{"compound": "gas-phase dissociative electron attachment e⁻ + Ta(NtBu)(NH2) → Ta(NtBu)⁻ + NH2", "method": "ωB97M-V//ωB97X-D3(BJ)", "remark": "not checked against measurements", "thermodynamic threshold energy at 0 K [eV]": 3.66}
{"compound": "reaction Ti(N(CH3)2)2Cl2* → Ti(N(CH3)2)2Cl* + Cl* on Si-terminated C54-TiSi2(111)", "method": "harmonic transition-state theory on r2SCAN+rVV10//rev-vdW-DF2", "remark": "the same calculation in rev-vdW-DF2 missed its lab check on barriers", "log10(k1/s⁻¹), forward step, T = 200 °C": 3.0, "log10(k1/s⁻¹), forward step, T = 300 °C": 4.8, "log10(k1/s⁻¹), forward step, T = 400 °C": 6.0, "log10 of the site-normalized backward rate constant in s⁻¹ at unit coverages, 300 °C": 8.5, "log10 of the reactive sticking probability at 300 °C": -1.2}
{"compound": "amorphous oxide of In and Ga in the atomic ratio 2:1", "system": "Ga atom (bonded to 6 O at 1.90 to 2.14 Å), pristine, quenched model 2", "method": "HSE06 on r2SCAN geometries", "remark": "such values missed their lab check; a learned potential made the glass", "⁷¹Ga quadrupole coupling constant (C_Q) [MHz]": 23.8}
{"compound": "adsorbed AlF on Al-terminated Al3Ta(110)", "method": "detailed balance with unit sticking on r2SCAN+rVV10//rev-vdW-DF2", "remark": "the same calculation in rev-vdW-DF2 missed its lab check on binding energies", "log10 of the thermal desorption rate constant k_des in s⁻¹ at 200 °C": -1.7, "log10 of the thermal desorption rate constant k_des in s⁻¹ at 300 °C": 1.2, "log10 of the thermal desorption rate constant k_des in s⁻¹ at 400 °C": 3.2}